Crystal & Space group & Functional & Bulk modulus B [GPa] \\
\hline
Ca3YSi4 & Pmm2 & r2SCAN & 65 \\
hexagonal ThOs$_{2}$ & P6$_{3}$/mmc & r2SCAN & 217 \\